First-principles data

* Ca2MgCu3Sn4 (P-4m2), 119Sn Mössbauer spectrum: r2SCAN average Mössbauer isomer shift (IS) referenced to CaSnO3 or SnO2 1.89 mm/s
* BiSn2In (R3m, No. 160), Sn-119 Moessbauer spectrometry: r2SCAN+rVV10 average Mössbauer isomer shift (IS) referenced to CaSnO3 or SnO2 2.62 mm/s
* Sn2Ni (P-1, No. 2), Sn-119 Moessbauer spectrometry: r2SCAN average Mössbauer isomer shift (IS) referenced to CaSnO3 or SnO2 2.27 mm/s
* Sn3La2 (P4/mbm, No. 127), Sn-119 Moessbauer spectrometry: r2SCAN average Mössbauer isomer shift (IS) referenced to CaSnO3 or SnO2 2.23 mm/s